Calculated properties

At the mBJ level, B2NP (space group No. 25) (at a pressure of 0.5 GPa) shows an electron band mass of 0.83 mₑ.